DFT results

* intermetallic Zr2Ag (space group I4/mmm, tetragonal), spin-orbit: if heavy: isotropic Eliashberg theory in r2SCAN isotropic Eliashberg Tc (r2SCAN, SOC-corrected where applicable) 0.0 K
* intermetallic Ti3Rh2In3 (space group P-62m, hexagonal): isotropic Eliashberg theory in r2SCAN isotropic Eliashberg Tc (r2SCAN, SOC-corrected where applicable) 0.0 K